Computed values

| formula | symmetry | system | functional | remark | result |
|---|---|---|---|---|---|
| Sc6As2Te3Se | P-1 | Cl substituting for Te (site 1 of 2), 1 in 9 | HSE06 | - | density of states within about 0.4 eV of the Fermi level 0.382 states/eV per atom |
| Al8C3N4 | R-3m | Br substituting for N (site 2 of 2), 8.33% Br | r2SCAN | - | density of states within about 0.4 eV of the Fermi level 0.064 states/eV per atom |
| Ag4Zn3 | P6/mmm | - | TM | - | density of states within about 0.4 eV of the Fermi level 0.332 states/eV per atom |
| orthorhombic CaAuZnGa2 | Imm2, orthorhombic | - | HSE06 | - | density of states within about 0.4 eV of the Fermi level 0.319 states/eV per atom |
| trigonal Pd2Ge | P31m, trigonal | lead replacing germanium (site 1 of 2), on 1 of 9 sublattice sites | r2SCAN+rVV10 | - | density of states within about 0.4 eV of the Fermi level 0.228 states/eV per atom |
| monoclinic La3Rh18GaSi11 | C2, monoclinic | - | BLYP | - | density of states within about 0.4 eV of the Fermi level 0.374 states/eV per atom |
| tetragonal ZrPd4Zn5 | P4/mmm, tetragonal | - | HSE06 | - | density of states within about 0.4 eV of the Fermi level 0.334 states/eV per atom |
| FePt9Ga2 | P4/mmm | In substituting for Ga, 1 in 8 | PBEsol | not the ground state | density of states within about 0.4 eV of the Fermi level 0.706 states/eV per atom; spin polarisation near the Fermi level -1.56 %; net spin moment of the cell 18.75 μB; largest spin moment on one atom 3.381 μB |
| trigonal TaW3Mo2N6 | P3m1, trigonal | neutral nitrogen vacancy defect (site 6 of 6), 48-atom supercell | PBEsol | - | density of states within about 0.4 eV of the Fermi level 0.615 states/eV per atom |
| Ti3Co4Al | Fmmm | - | PBEsol | - | density of states within about 0.4 eV of the Fermi level 0.919 states/eV per atom; spin polarisation near the Fermi level 18.70 %; largest spin moment on one atom 0.707 μB |
| tetragonal Ca2InBi5 | I4/mmm, tetragonal | neutral calcium on the indium site, 32-atom supercell | GAM | - | density of states within about 0.4 eV of the Fermi level 0.536 states/eV per atom |
| tetragonal TaMoN | P4/nmm, tetragonal | calcium replacing tantalum, on 1 of 8 sublattice sites | optB88-vdW | - | density of states within about 0.4 eV of the Fermi level 0.292 states/eV per atom |